First-principles data

Compound & Space group & Method & Result \\
\hline
UBeAl & #12 & r2SCAN meta-GGA & theoretical density 9.20 g/cm³; energy relative to competing phases 152 meV/atom; cohesive energy 4.32 eV per atom; DOS at the Fermi level 0.71 per eV per atom \\
YCmH3 & #227 & r2SCAN meta-GGA & theoretical density 7.74 g/cm³; cohesive energy 3.60 eV per atom; DOS at the Fermi level 0.356 per eV per atom \\
CuBe & Pm-3m & r2SCAN meta-GGA & theoretical density 6.31 g/cm³; energy relative to competing phases -2 meV/atom; cohesive energy 3.96 eV per atom; DOS at the Fermi level 0.23 per eV per atom \\
NiBi2 & Cmcm & r²SCAN+rVV10 & theoretical density 10.66 g/cm³; energy relative to competing phases 75 meV/atom; cohesive energy 3.26 eV per atom; DOS at the Fermi level 0.52 per eV per atom \\
Cs2CdHfO4 & #10 & r2SCAN meta-GGA & theoretical density 7.41 g/cm³; energy relative to competing phases 160 meV/atom; cohesive energy 4.70 eV per atom \\
CoMo2S4 & #12 & r2SCAN meta-GGA & theoretical density 5.69 g/cm³; energy relative to competing phases 94 meV/atom; cohesive energy 4.72 eV per atom; DOS at the Fermi level 0.47 per eV per atom \\
RhH (rhodium monohydride) & #225 & r2SCAN meta-GGA & theoretical density 10.61 g/cm³; DOS at the Fermi level 0.48 per eV per atom \\
MgS2 & #205 & r2SCAN meta-GGA & theoretical density 2.58 g/cm³; energy relative to competing phases 5 meV/atom; cohesive energy 3.65 eV per atom \\
Ba3In2P4 & #15 & r²SCAN+rVV10 & theoretical density 4.72 g/cm³; energy relative to competing phases -24 meV/atom; cohesive energy 3.93 eV per atom \\
ZnSn2Sb2 & P-3m1 & r2SCAN meta-GGA & theoretical density 6.73 g/cm³; energy relative to competing phases 194 meV/atom; cohesive energy 2.51 eV per atom; DOS at the Fermi level 0.37 per eV per atom \\
NaAlGe & #129 & DFT (PBE) & theoretical density 3.13 g/cm³; cohesive energy 2.94 eV per atom; DOS at the Fermi level 0.18 per eV per atom \\
SnAs2S & #31 & r²SCAN+rVV10 & theoretical density 5.15 g/cm³; energy relative to competing phases 27 meV/atom; cohesive energy 3.40 eV per atom \\
NaFeS2 & #166 & r²SCAN+rVV10 & theoretical density 3.29 g/cm³; energy relative to competing phases 77 meV/atom; cohesive energy 3.89 eV per atom \\
LaCoAlCmO6 & #146 & r2SCAN meta-GGA & theoretical density 8.76 g/cm³; energy relative to competing phases 13 meV/atom; cohesive energy 6.32 eV per atom \\
CsTl & #139 & DFT (PBE) & theoretical density 5.30 g/cm³; energy relative to competing phases 15 meV/atom; cohesive energy 1.48 eV per atom \\
Gd3GaS6 & Pnnm & DFT (PBE) & theoretical density 5.62 g/cm³; energy relative to competing phases 108 meV/atom; cohesive energy 4.86 eV per atom \\